Simulation summary

At the PBEsol level, Au₄Cu₂Zn₃ (010) [No. 12] (slab thickness = 3.8 Å) (remark: doubtful) shows a density of electronic states g(E) within roughly 0.2 eV on either side of the Fermi level of 0.386 states/eV per atom.
At the HSE06 level, a film, in (100) orientation, of Nb₈V₂Mo (approximately 8 Å thick, indexed in the ordered unit cell, with Ti on the outermost V sites) shows a density of electronic states g(E) within roughly 0.2 eV on either side of the Fermi level of 0.878 states/eV per atom.
According to r²SCAN, a film, in (110) orientation, of Rh₄Pt₅ (around 12 Å thick, {100} surface in the parent cubic setting, substitutional Ni on the outermost Pt sites) has a density of electronic states g(E) within roughly 0.2 eV on either side of the Fermi level of 1.211 states/eV per atom, a spin polarization P close to the Fermi level of -4.23 % and a maximum local spin moment of 1.236 μ_B.
According to N12, Mn₃Ga₂Al₂ (100) [No. 12] (slab thickness = 8.1 Å) has a density of electronic states g(E) within roughly 0.2 eV on either side of the Fermi level of 0.749 states/eV per atom, a spin polarization P close to the Fermi level of -15.78 % and a maximum local spin moment of 3.050 μ_B.
At the r²SCAN level, LaNiAl4Ge2 [R-3m] shows a density of electronic states g(E) within roughly 0.2 eV on either side of the Fermi level of 0.197 states/eV per atom.
According to optB88-vdW, PtNi₃ (100) [No. 139] (slab thickness = 5.4 Å) has a density of electronic states g(E) within roughly 0.2 eV on either side of the Fermi level of 1.630 states/eV per atom, a spin polarization P close to the Fermi level of -63.17 % and a maximum local spin moment of 0.756 μ_B.
At the HISS+SOC level, SrMgPdAg (11-20) [No. 160] (slab thickness = 4.6 Å) shows a density of electronic states g(E) within roughly 0.2 eV on either side of the Fermi level of 0.343 states/eV per atom.
At the LDA level, 1T-NbTe₂ shows a density of electronic states g(E) within roughly 0.2 eV on either side of the Fermi level of 0.640 states/eV per atom and a mean Fermi speed of 4.602 10⁵ m/s.
At the MS-PBEl level, IrCuB (100) [No. 43] (slab thickness = 8.6 Å) shows a density of electronic states g(E) within roughly 0.2 eV on either side of the Fermi level of 0.349 states/eV per atom.
According to vdW-DF3-opt1, RhSb (001) [No. 62] (slab thickness = 6.3 Å) has a density of electronic states g(E) within roughly 0.2 eV on either side of the Fermi level of 0.428 states/eV per atom.
According to r²SCAN, Sr₂AgGa [No. 123] has a density of electronic states g(E) within roughly 0.2 eV on either side of the Fermi level of 0.711 states/eV per atom.
According to PBEsol, the (11-20) surface of Mo2AlC [R3m] (6.0 Å film) has a density of electronic states g(E) within roughly 0.2 eV on either side of the Fermi level of 0.883 states/eV per atom.
At the HISS level, the (11-20) surface of Zr3Ta2AlC2 [P3m1] (7.9 Å film) shows a density of electronic states g(E) within roughly 0.2 eV on either side of the Fermi level of 0.440 states/eV per atom.
At the HISS level, V4Pd5 [I4/mmm] shows a density of electronic states g(E) within roughly 0.2 eV on either side of the Fermi level of 0.807 states/eV per atom.
At the HSE06 level, Ti₄Mo₃ [No. 166] shows a density of electronic states g(E) within roughly 0.2 eV on either side of the Fermi level of 0.957 states/eV per atom.
According to HSE06, the (100) surface of ZrRh2 [Pnma] (8.3 Å film) has a density of electronic states g(E) within roughly 0.2 eV on either side of the Fermi level of 0.445 states/eV per atom.
According to SG4, the (001) surface of Nb2W [I4/mmm] (9.7 Å film) has a density of electronic states g(E) within roughly 0.2 eV on either side of the Fermi level of 1.314 states/eV per atom.
According to r²SCAN, the (0001) surface of AgIn12Bi6 [R-3] (9.2 Å film) has a density of electronic states g(E) within roughly 0.2 eV on either side of the Fermi level of 0.429 states/eV per atom.
According to r²SCAN, the (001) surface of MnGaGe [I4/mmm] (23.0 Å film) has a density of electronic states g(E) within roughly 0.2 eV on either side of the Fermi level of 0.464 states/eV per atom, a spin polarization P close to the Fermi level of -17.63 % and a maximum local spin moment of 3.588 μ_B.
At the HSE06 level, La₅In₃ (101) [No. 140] (slab thickness = 5.5 Å) shows a density of electronic states g(E) within roughly 0.2 eV on either side of the Fermi level of 0.766 states/eV per atom.
According to r²SCAN, MnPd8 [I4/mmm] has a density of electronic states g(E) within roughly 0.2 eV on either side of the Fermi level of 0.879 states/eV per atom, a spin polarization P close to the Fermi level of -21.81 % and a maximum local spin moment of 4.114 μ_B.
At the mBEEF level, Ru₂Ni (001) [No. 63] (slab thickness = 10.5 Å) shows a density of electronic states g(E) within roughly 0.2 eV on either side of the Fermi level of 1.162 states/eV per atom.
At the SCAN+rVV10 level, La₃BiSe₂ [No. 164] shows a density of electronic states g(E) within roughly 0.2 eV on either side of the Fermi level of 0.465 states/eV per atom.
At the PBEsol level, Mg₃IrAu₂ (110) [No. 123] (slab thickness = 4.4 Å) shows a density of electronic states g(E) within roughly 0.2 eV on either side of the Fermi level of 0.706 states/eV per atom.